According to r²SCAN+rVV10 and r²SCAN, Ba4ZrSe6 (R-3c, #167) has a strongest infrared line of 100 cm-1, a strongest infrared line's intensity of 993 km/mol, a total infrared intensity of 3386 km/mol and a highest polar longitudinal frequency of 224 cm-1.

According to r²SCAN+U and HSE06, SrMn(CO3)2 (R-3, #148) has a strongest infrared line of 1410 cm-1, a strongest infrared line's intensity of 6147 km/mol, a total infrared intensity of 7638 km/mol and a highest polar longitudinal frequency of 1561 cm-1.

According to r2SCAN, RbNdO2 (R-3m) has a strongest infrared line of 210 cm-1, a strongest infrared line's intensity of 2127 km/mol, a total infrared intensity of 2739 km/mol and a highest polar longitudinal frequency of 483 cm-1.

According to r2SCAN, ZnPtF6 (R-3, #148) has a strongest infrared line of 563 cm-1, a strongest infrared line's intensity of 908 km/mol, a total infrared intensity of 1896 km/mol and a highest polar longitudinal frequency of 640 cm-1.

At the r2SCAN level, MgZn2CrN4 (Pmn21, #31) shows a strongest infrared line of 738 cm-1, a strongest infrared line's intensity of 2565 km/mol, a total infrared intensity of 9924 km/mol and a highest polar longitudinal frequency of 869 cm-1.

According to r²SCAN+U and HSE06, Ni2PdO4 (Cmmm, #65) has a strongest infrared line of 542 cm-1, a strongest infrared line's intensity of 1225 km/mol, a total infrared intensity of 3510 km/mol and a highest polar longitudinal frequency of 661 cm-1.

According to r2SCAN, BaMg2Sn2O7 (I4/mmm, #139) has a strongest infrared line of 442 cm-1, a strongest infrared line's intensity of 2199 km/mol, a total infrared intensity of 8674 km/mol and a highest polar longitudinal frequency of 776 cm-1.

According to r²SCAN+rVV10 and r²SCAN, Bi4GeTe6S (P-3m1) has a strongest infrared line of 46 cm-1, a strongest infrared line's intensity of 5649 km/mol, a total infrared intensity of 9526 km/mol and a highest polar longitudinal frequency of 225 cm-1.

At the r²SCAN+U and HSE06 level, La3MnO6 (Cmc21, #36) shows a strongest infrared line of 274 cm-1, a strongest infrared line's intensity of 1014 km/mol, a total infrared intensity of 9154 km/mol and a highest polar longitudinal frequency of 656 cm-1.

At the r²SCAN+U and HSE06 level, NiSiO3 (C2/c) shows a strongest infrared line of 914 cm-1, a strongest infrared line's intensity of 613 km/mol, a total infrared intensity of 3449 km/mol and a highest polar longitudinal frequency of 1136 cm-1.

At the r2SCAN level, BaHf(BO3)2 (R-3c, #167) shows a strongest infrared line of 1238 cm-1, a strongest infrared line's intensity of 6920 km/mol, a total infrared intensity of 10377 km/mol and a highest polar longitudinal frequency of 1405 cm-1.

According to r2SCAN, NaSr3BiO6 (R-3c, #167) has a strongest infrared line of 523 cm-1, a strongest infrared line's intensity of 1016 km/mol, a total infrared intensity of 6236 km/mol and a highest polar longitudinal frequency of 594 cm-1.

According to r2SCAN, Mg2OS (Pmmn) has a strongest infrared line of 514 cm-1, a strongest infrared line's intensity of 437 km/mol, a total infrared intensity of 2544 km/mol and a highest polar longitudinal frequency of 661 cm-1.

According to r²SCAN and HSE06, SrIrF6 (Fm-3m, #225) has a strongest infrared line of 563 cm-1, a strongest infrared line's intensity of 1819 km/mol, a total infrared intensity of 2137 km/mol and a highest polar longitudinal frequency of 644 cm-1.

At the r²SCAN+U and HSE06 level, Mg(VO)2(PO4)2 (C2/m, #12) shows a strongest infrared line of 932 cm-1, a strongest infrared line's intensity of 2859 km/mol, a total infrared intensity of 13471 km/mol and a highest polar longitudinal frequency of 1295 cm-1.

At the r2SCAN level, RbSO4F (P-1) shows a strongest infrared line of 1274 cm-1, a strongest infrared line's intensity of 568 km/mol, a total infrared intensity of 1849 km/mol and a highest polar longitudinal frequency of 1338 cm-1.

At the r2SCAN level, Na2Sb4O7 (C2/c, #15) shows a strongest infrared line of 283 cm-1, a strongest infrared line's intensity of 1090 km/mol, a total infrared intensity of 9140 km/mol and a highest polar longitudinal frequency of 728 cm-1.

At the r2SCAN level, Ca2GeB2O7 (P-421m, #113) shows a strongest infrared line of 647 cm-1, a strongest infrared line's intensity of 2197 km/mol, a total infrared intensity of 9735 km/mol and a highest polar longitudinal frequency of 1308 cm-1.

According to r²SCAN+rVV10 and r²SCAN, α-ZrNI (Pmmn, #59) has a strongest infrared line of 412 cm-1, a strongest infrared line's intensity of 2340 km/mol, a total infrared intensity of 4658 km/mol and a highest polar longitudinal frequency of 670 cm-1.

According to r2SCAN, SrSnO3 (R-3, #148) has a strongest infrared line of 423 cm-1, a strongest infrared line's intensity of 1124 km/mol, a total infrared intensity of 3123 km/mol and a highest polar longitudinal frequency of 624 cm-1.

At the r²SCAN+rVV10 and r²SCAN level, BaDyCuTe3 (Cmcm) shows a strongest infrared line of 113 cm-1, a strongest infrared line's intensity of 271 km/mol, a total infrared intensity of 928 km/mol and a highest polar longitudinal frequency of 173 cm-1.

According to r²SCAN+rVV10 and HSE06, Bi2AuF12 (P-1, #2) has a strongest infrared line of 421 cm-1, a strongest infrared line's intensity of 508 km/mol, a total infrared intensity of 2474 km/mol and a highest polar longitudinal frequency of 610 cm-1.

According to r²SCAN+U and HSE06, CoP4O11 (P21/c) has a strongest infrared line of 926 cm-1, a strongest infrared line's intensity of 2029 km/mol, a total infrared intensity of 11814 km/mol and a highest polar longitudinal frequency of 1415 cm-1.

According to r²SCAN+rVV10 and r²SCAN, C5H9LuN2O8 (C2221, #20) has a strongest infrared line of 3456 cm-1, a strongest infrared line's intensity of 1668 km/mol, a total infrared intensity of 14519 km/mol and a highest polar longitudinal frequency of 3476 cm-1.

At the r²SCAN+U and HSE06 level, Mo2O3 (R-3c, #167) shows a strongest infrared line of 478 cm-1, a strongest infrared line's intensity of 1811 km/mol, a total infrared intensity of 3924 km/mol and a highest polar longitudinal frequency of 655 cm-1.

At the r²SCAN+rVV10 and r²SCAN level, C10H6CaN4O4 (I41/amd, #141) shows a strongest infrared line of 1644 cm-1, a strongest infrared line's intensity of 1898 km/mol, a total infrared intensity of 5835 km/mol and a highest polar longitudinal frequency of 3193 cm-1.

According to r2SCAN, CaMgP2O7 (P-1, #2) has a strongest infrared line of 1148 cm-1, a strongest infrared line's intensity of 1220 km/mol, a total infrared intensity of 7298 km/mol and a highest polar longitudinal frequency of 1246 cm-1.

According to r²SCAN+rVV10 and r²SCAN, BaSnS2 (Pm, #6) has a strongest infrared line of 140 cm-1, a strongest infrared line's intensity of 850 km/mol, a total infrared intensity of 1830 km/mol and a highest polar longitudinal frequency of 338 cm-1.

According to r2SCAN, NaGe3P3 (Pmc21, #26) has a strongest infrared line of 365 cm-1, a strongest infrared line's intensity of 179 km/mol, a total infrared intensity of 1228 km/mol and a highest polar longitudinal frequency of 400 cm-1.

At the r2SCAN level, SrZrTeO6 (P-31c, #163) shows a strongest infrared line of 437 cm-1, a strongest infrared line's intensity of 2146 km/mol, a total infrared intensity of 6776 km/mol and a highest polar longitudinal frequency of 720 cm-1.

At the r2SCAN level, RbHfF5 (Cmce, #64) shows a strongest infrared line of 461 cm-1, a strongest infrared line's intensity of 382 km/mol, a total infrared intensity of 1798 km/mol and a highest polar longitudinal frequency of 590 cm-1.

According to r2SCAN, KNaC2 (Pnma) has a strongest infrared line of 227 cm-1, a strongest infrared line's intensity of 230 km/mol, a total infrared intensity of 737 km/mol and a highest polar longitudinal frequency of 1891 cm-1.